formula  symmetry  case  theory  remark  result  observed
tetragonal Mg4SnPbP4  I-42m  -  PW91  -  calculated bandgap 0.00 eV  -
MoFePt2Sn2  R3m  Pb substituting for Pt (next to 3 Fe, 1 Mo and 4 Sn), 1 in 8  PBE  -  ΔE_sub 3.49 eV  -
MnZnS2  P4/mmm  -  HSE06  -  highest spin moment of any atom 4.327 μB  -
monoclinic In6C3Te2S  Cm  -  PBE  -  ΔH_mix relative to In2CTe (R3m) and In2CS (R3m) 1.982 meV per atom  -
orthorhombic MnVO4  Cmmm  Ti on the vanadium site, 25% Ti  r²SCAN  -  M_tot per cell 15 μB; highest spin moment of any atom 2.637 μB  -
CrMnAs2  -  (010) slab, about 12 Å thick (on the ordered crystal's own axes), with Fe for the outermost Cr  revPBE  -  density of states N(E) averaged over approximately EF ± 0.2 eV 0.673 states/eV per atom; spin polarization near EF -18.11 %; highest spin moment of any atom 2.325 μB  -
HfGe2Si3N8  Pm  -  PET-OMat-S (machine-learned potential)  -  V/N 12.4 Å^3/atom  -
trigonal ZrSeTe  P-3m1  -  PBE+D3(BJ)  -  E_f -1.12 eV per atom  -
monoclinic TiNbGeSi3  C2  -  PET-OMAD-S (machine-learned potential)  -  Voigt–Reuss–Hill shear modulus 109.1 GPa; Young's modulus (Voigt–Reuss–Hill average) 261.9 GPa; Voigt-Reuss-Hill Poisson ratio ν_VRH 0.201; polycrystalline longitudinal elastic wave velocity vl 7.160 km/s; polycrystalline transverse sound velocity 4.382 km/s; Debye characteristic temperature from elastic data 590.7 K  -
Cr4SO3Br4  -  atomically thin sheet  PBEsol  -  highest spin moment of any atom 2.750 μB; mixing enthalpy ΔH_mix with respect to CrSBr and CrOBr in the same 2D structure 85.39 meV per atom  -
Mg2SnZn3S3Se3  P31m  (10-10) surface, 6.0 Å film  r2SCAN+D3(BJ)-ATM  -  calculated minimum direct band gap 1.813 eV  -
ZrNbCN  P4/mmm  (110) surface, 9.1 Å film  PET-OMat-S (machine-learned potential)  -  specific surface energy 1.06 J/m^2  -
InSe  -  sheet  PBEsol  -  ionisation energy 6.01 eV  -
rhombohedral ordered W0.5Mo0.5S2  R3m  neutral W vacancy, 24-atom cell, from the pure elements  LDA  doubtful: it includes the strain energy of another functional's geometry  E_form 6.64 eV  -
hexagonal lithium nitride (10-10) surface  P6/mmm  12.5 Å film  PBE+D3  doubtful: it includes the strain energy of another functional's geometry  specific surface energy 0.82 J/m^2  -
B1 lead(II) sulfide (001) surface  -  8.8 Å film  PBE  -  conduction band minimum below the vacuum level 3.50 eV  PbS (Fm-3m): electron affinity = 4.6 eV (300 K)
tetragonal ordered MgS0.5Se0.5  P-4m2  neutral Mg vacancy, 32-atom cell  PBEsol  -  average outward breathing displacement of the defect's nearest neighbours -0.072 angstrom; largest displacement of a host atom 0.323 angstrom  -
trigonal Ga4TeSeS2  P3m1  Sb on the Te site, 1 in 4  PBE+D3(BJ)  -  lattice parameter a 3.743 angstrom; unit-cell edge length c 15.93 angstrom; average of the 3 shortest interatomic distances from the doping site 2.642 angstrom; ΔV_atom/V_atom -0.828 %  -
monoclinic La2LuYO6  Pm  neutral La self-interstitial, 30-atom cell, from the pure elements  PBEsol  -  E_form 5.92 eV  -
monoclinic SnPtTe4  P2/m  neutral C at an interstitial site, 24-atom cell, from the pure elements  TPSS  doubtful: it includes the strain energy of another functional's geometry  E_form 3.70 eV  -
ordered Ta0.8Nb0.2C  -  (100) slab, about 9 Å thick ({211} on the underlying cubic axes), with Ti for the outermost Ta  PBEsol  -  magnetization M 0.05 Bohr magnetons per atom  -
trigonal GeSi2C2Sn  P3m1  Bi on the Si site (next to 4 C), 1 in 8  PBEsol  -  ΔE_sub 2.08 eV  -
Mo2AlC MAX phase  -  neutral Al vacancy, 32-atom cell  PBE  -  density of states N(E) averaged over approximately EF ± 0.4 eV 0.558 states/eV per atom  -
W3MoSe7Te  P3m1  neutral Mo-on-Se antisite (site 5 of 7), 36-atom cell  rev-vdW-DF2  -  average outward breathing displacement of the defect's nearest neighbours -0.161 angstrom; largest displacement of a host atom 0.162 angstrom  -